DFT results

When TiN/HfO2/SiO2 (t_HfO2 = 1.4 nm, t_SiO2 = 1 nm, O plane with 2 N) is calculated with LDA, the VT is 0.0198 V, the common logarithm of the gate leakage current per unit area is -2.76 A/cm², the channel charge Qch/q is 8.98 10¹²/cm², the EWF is 4.24 eV and the work of separation W_sep is 6.32 J/m^2.